Simulation summary

crystal, system, theory, remark, result
Fm-3m NbN(100) on F-43m AlSb(100), -, r2SCAN+rVV10 with HSE06 band edges, this method failed a lab check: a barrier's change between two metals on one substrate, n-type Schottky barrier 1.07 eV; p-type Schottky barrier 0.48 eV
CeO2(111) covered by Pr(0001), -, r2SCAN+rVV10, -, minimum interfacial distance 2.64 angstrom; interface dipole -1.11 eV
MgAl2O4(110) covered by FePt(001), -, r2SCAN+rVV10, this method failed a lab check: work of separation, work of separation per unit area 1.61 J m⁻²
VRh3 on a Si(111) substrate, -, r²SCAN, -, interfacial energy γ -1.49 J m⁻²
VPd2 on CdTe(001), -, r2SCAN with HSE06 band edges, this method failed its lab check, n-type Schottky barrier 0.37 eV; p-type Schottky barrier 0.87 eV
AlN(11−20) covered by Ir(111), -, r2SCAN+rVV10 with HSE06 band edges, -, n-type Schottky barrier 3.23 eV
RbTbS2(10-14) covered by ZnSb(010), -, r2SCAN+rVV10 with HSE06 band edges, 4f levels left out, valence band offset ΔEv (positive if lower in RbTbS2) 1.90 eV
Pm-3m ThRh3(110) on Pbca PdS2(001), -, r2SCAN+rVV10, this method failed a lab check: work of separation, work of separation per unit area 2.05 J m⁻²
TiO2(101) (I4_1/amd) covered by NiB(110), -, r2SCAN+rVV10, this method failed a lab check: work of separation, work of separation per unit area 1.04 J m⁻²
Re3Ta on amorphous ZrO2, -, r²SCAN, a learned potential made the glass; this method failed a lab check: effective work function on HfO₂, metal gate effective work function 4.104 eV
Nb3Be on amorphous Al2O3, -, r²SCAN, a learned potential made the glass, "Φm,vac (separated metal slab) 3.836 eV; unrelaxed Wad 2.826 J m⁻²"
AlSb/Hg0.3125Cd0.6875Se on Hg0.3125Cd0.6875Se(110), -, HSE06 + SOC, -, valence band offset ΔEv (positive if lower in Hg0.3125Cd0.6875Se) 0.883 eV; computed band gap of AlSb 1.481 eV; computed band gap of Hg0.3125Cd0.6875Se 0.811 eV
Y5Si3 on a 6H-SiC(0001) substrate, -, r²SCAN, -, interfacial energy γ 1.51 J m⁻²
La_Ni substitutional defect at the NiSi0.5Ge0.5(010)/Si0.5Ge0.5(001) heterointerface, 1.62×10¹⁴ cm⁻², HSE, another sort of site lies lower; a nearly equal site gives another shift; an idealized interface; the same calculation in r2SCAN failed its lab check, "E_rel (Ge site, NiSi0.5Ge0.5 atomic layer 2, main interface site = 0) -1.11 eV; E_rel (Ni site, NiSi0.5Ge0.5 atomic layer 2, main interface site = 0) 0.00 eV; energy for Ni-site substitution in the NiSi0.5Ge0.5 interior with respect to the main interfacial site 2.24 eV"
SrHCl(001) covered by Ca2Sn(001), -, r2SCAN+rVV10, -, work of separation per unit area 0.44 J m⁻²; minimum interfacial distance 2.73 angstrom; interface dipole 0.28 eV
"crystalline Ru3Al/a-HfO2, interfacial oxygen 4.5 nm⁻²", -, r²SCAN, a learned potential made the glass, "Φm,vac (separated metal slab) 5.365 eV; unrelaxed Wad 2.389 J m⁻²"
RuAs2(010) covered by CaMg2N2(0001), -, r2SCAN+rVV10 with HSE06 band edges, -, valence band offset ΔEv (positive if lower in RuAs2) 0.47 eV; conduction band offset ΔEc (positive if lower in RuAs2) 2.77 eV
"largely disordered TaY/a-Al2O3, interfacial oxygen 2 nm⁻²", -, r²SCAN, a learned potential made the glass; this method failed its lab check, metal gate effective work function 3.133 eV
P-3m1 Mg(OH)2(0001) on monolayer MoS2, -, r2SCAN+rVV10, an idealized interface; this method failed its lab check, inverse interface capacitance 1/Ci (ions relaxed) 7.5 m²/F; excess equivalent oxide thickness Δteq with ions relaxed in the field 2.6 angstrom
mercury in titanium, -, r²SCAN, -, d(SFE)/dc -22.115 mJ/m² per at.%; stacking fault energy (SFE) of the pure host 349.498 mJ/m²; solute-induced volume change ΔV per solute atom 1.840 Å^3
TiW(111) [bcc (111)]/Sm2O2Te(103) contact, -, r2SCAN+rVV10 with HSE06 band edges, this method failed a lab check: a barrier's change between two metals on one substrate; 4f levels left out, n-type Schottky barrier 0.47 eV; p-type Schottky barrier 1.56 eV
Zr(10-10)/triclinic HfZrO4(101) [baddeleyite (-101)] contact, -, r2SCAN+rVV10 with HSE06 band edges, this method failed a lab check: a barrier's change between two metals on one substrate, n-type Schottky barrier 0.80 eV; p-type Schottky barrier 4.57 eV
Cr2O3(0001) covered by Ti3AlC(111), -, r2SCAN+rVV10, this method failed a lab check: work of separation, work of separation per unit area 2.74 J m⁻²
WC on an O-terminated diamond(110) substrate, -, r²SCAN, -, interfacial energy γ -0.11 J m⁻²
"CaSi on Si(001), with segregated Se", -, r²SCAN, -, interfacial energy γ 0.28 J m⁻²
ZrSe2(0001) covered by TaS2(0001), -, r2SCAN+rVV10, -, minimum interfacial distance 3.32 angstrom; interface dipole 0.21 eV
GaN/In0.25Al0.75N on GaN(10−10), -, HSE06 + SOC, this method failed a lab check: barrier for holes, valence band offset ΔEv (positive if lower in In0.25Al0.75N) 0.287 eV
trigonal SiO2(01-11) covered by FeF2(110), -, r2SCAN+rVV10 with HSE06 band edges, -, valence band offset ΔEv (positive if lower in SiO2) 3.56 eV; conduction band offset ΔEc (positive if lower in SiO2) -0.59 eV
K2PdCl4(100) covered by Bi2O2S(021), -, r2SCAN+rVV10 with HSE06 band edges, -, valence band offset ΔEv (positive if lower in K2PdCl4) 1.15 eV
"AgInSe2(110) covered by AlSb(110), fit 2", -, r2SCAN+rVV10, not checked against measurements, valence band offset ΔEv (positive if lower in AgInSe2) 0.72 eV; conduction band offset ΔEc (positive if lower in AgInSe2) 1.63 eV
I-42d MgSiAs2(110) on I-42d CuGaSe2(110), -, r2SCAN+rVV10, -, work of separation per unit interface area 0.65 J m⁻²; minimum distance across the interface 2.24 angstrom; interface dipole -0.22 eV
ZnAl2Te4(100) covered by LaCuOS(102), -, r2SCAN+rVV10, -, work of separation per unit area 0.28 J m⁻²; minimum interfacial distance 2.79 angstrom; interface dipole -0.18 eV